{"compound": "a-InGaZnO4 cooled at a rate of 270 × 10¹² K/s", "system": "quenched structure 8, no defects", "method": "LAK ΔSCF on r2SCAN geometries", "remark": "such values missed their lab check; a learned potential made the glass", "change in the mean binding-energy difference O 1s less In 3d (relative to crystalline In2O3) [eV]": -0.03, "change in the mean binding-energy difference O 1s less Ga 2p (relative to crystalline β-Ga2O3) [eV]": -0.40, "change in the mean binding-energy difference O 1s less Zn 2p (relative to crystalline ZnO) [eV]": -0.60}
{"compound": "the gas-phase dissociation SiHF → SiH + F", "method": "B2GP-PLYP-D3(BJ)//ωB97X-D3(BJ)", "remark": "not checked against measurements", "bond dissociation energy at 0 K [eV]": 6.10}